Simulation summary

When orthorhombic Ta2O5 (ditantalum pentoxide) [Pbam, no. 55] ([010], [100] shear strain component = +1.12%) is calculated with PBEsol, the strain energy per atom is 0.211 meV/atom and the τ is 0.338 GPa.
We ran PET-OMat-S+D3(BJ) (machine-learned potential) on Zr3GeO8 [I-42m] (+1.6% biaxial strain in the (001) plane) and found that its strain energy per atom is 8.057 meV/atom and its average in-plane normal stress (+ tensile, − compressive) is 7.171 GPa.
We ran PET-OMat-S (machine-learned potential) on α-germanium(II) telluride [R3m, no. 160] (-0.75% (0001) biaxial strain) and found that its strain energy per atom is 0.633 meV/atom and its average in-plane normal stress (+ tensile, − compressive) is -0.457 GPa.
When orthorhombic potassium lanthanum titanium oxide KLaTi2O6 [Amm2, no. 38] (+1% (001) biaxial strain) is calculated with PET-MAD-S 1.6 (machine-learned potential), the strain energy per atom is 2.605 meV/atom and the average in-plane normal stress (+ tensile, − compressive) is 3.433 GPa.